According to Boltzmann equation in the hybrid HSE06, kyanite (Al₂SiO₅) (space group No. 2) (temperature: 600) has a mean lattice thermal conductivity in HSE06 at 600 K of 10.2 W/(m K), a lattice thermal conductivity in its worst direction at 600 K by the Boltzmann equation in HSE06 of 9.19 W/(m K), a ratio of the best direction's lattice thermal conductivity to the worst's at 600 K by the Boltzmann equation in HSE06 of 1.28, a mean width of the phonons, as a share of their frequency, at 600 K by the Boltzmann equation in HSE06 of 1.96 % and a share of the lattice thermal conductivity that is tunnelling between modes at 600 K by the Boltzmann equation in HSE06 of 14.79 %.